DFT results

## GaInScN$_{3}$ (#156)
PBEsol results
Debye temperature from elastic constants: 584.5 K